[SOGGA] MgAgCl3 (R-3), (11-20) surface, 6.5 Å film: VBM depth below vacuum = 6.88 eV
[N12-SX] monoclinic MgAg2SiSSe3 (Cm), (010) facet, slab thickness = 16.2 Å: VBM depth below vacuum = 6.16 eV
[HSE06+D3] trigonal Li2PtBr6 (P-31m), 2D slab, 1 monolayer: VBM depth below vacuum = 7.94 eV
[LDA] Ga3SeS2 (Cm), sheet, 1 layer (remark: doubtful): VBM depth below vacuum = 5.94 eV